At the r2SCAN+rVV10 level, GaAl3Sb4 (I-42m) shows a volume of 29.0 Å³ per atom.